First-principles data

| formula | system | theory | remark | quartet-state electronic energy with respect to the doublet state [eV] |
|---|---|---|---|---|
| gaseous CoCp(C2Me2)(CO)⁺ | doublet, cation of: (2-butyne)(carbonyl)(cyclopentadienyl)cobalt | ωB97M-V//ωB97X-D3(BJ) | - | 0.48 |
| gaseous Cr(CO)4(SMe2)⁺ | doublet, cation of: tetracarbonyl(dimethyl sulfide)chromium | r²SCAN-D4//ωB97X-D3(BJ) | a ground state's spin is unsure | 0.27 |